First-principles data

formula; symmetry; method; shear modulus [GPa]; Young's modulus [GPa]
TlLaSe2; R-3m; DFT (r2SCAN); 20; 52